{"formula": "near-interface Si-O bond in HfO2/SiO2 on Si(110)", "case": "1.0 Å into the amorphous SiO2 from interface 1, the upper (110) face of Si against SiO2, total charge 0, reaction: among the atoms of Si-O + H2O, a step that breaks O-H and forms O-H, O-Hf and Si-O", "xc": "RPBE", "remark": "one path at one site in one model; may include a change elsewhere in the stack; not checked against measurements", "initial-state energy relative to the isolated neutral site and gas-phase H2O [eV]": 0.94, "ΔEFS vs. neutral site + H2O(g) [eV]": 1.33}